amorphous InGaZnO4 (cooled at 270 K/ps), O atom (bonded to 1 In and 3 Zn at 1.91 to 2.30 Å), defect-free, quenched sample 4; r2SCAN with semicore states (remark: such values missed their lab check; a learned potential made the glass); ¹⁷O quadrupolar coupling constant C_Q 3.51 MHz